Simulation summary

G0W0 from r2SCAN predicts that Ti2Sn3 (Cmce) has a lifetime of electrons at 2 eV by G0W0 of 5.58 fs, an inelastic mean free path of electrons at 2 eV by G0W0 of 0.7 nm, an inelastic mean free path of electrons at 5 eV by G0W0 of 0.4 nm, a lifetime of holes at 2 eV by G0W0 of 5.6 fs and an inelastic mean free path of holes at 2 eV by G0W0 of 1.8 nm. G0W0 from r2SCAN gives MoRu2 (Cmcm) (start: r²SCAN) a lifetime of electrons at 2 eV by G0W0 of 7.6 fs, an inelastic mean free path of electrons at 2 eV by G0W0 of 2.86 nm, a lifetime of holes at 2 eV by G0W0 of 4.7 fs, an inelastic mean free path of holes at 2 eV by G0W0 of 1.4 nm and an inelastic mean free path of electrons at 5 eV by G0W0 of 1.7 nm. G0W0 from r2SCAN gives NaCl-type indium(II) telluride a lifetime of electrons at 2 eV by G0W0 of 12.3 fs, an inelastic mean free path of electrons at 2 eV by G0W0 of 9.5 nm, an inelastic mean free path of electrons at 5 eV by G0W0 of 2.5 nm, a lifetime of holes at 2 eV by G0W0 of 8.6 fs and an inelastic mean free path of holes at 2 eV by G0W0 of 6.4 nm. G0W0 from r2SCAN gives PdAg2S (Cmcm) a lifetime of electrons at 2 eV by G0W0 of 9.1 fs, an inelastic mean free path of electrons at 2 eV by G0W0 of 5.0 nm, an inelastic mean free path of electrons at 5 eV by G0W0 of 1.85 nm, a lifetime of holes at 2 eV by G0W0 of 8.9 fs and an inelastic mean free path of holes at 2 eV by G0W0 of 1.3 nm.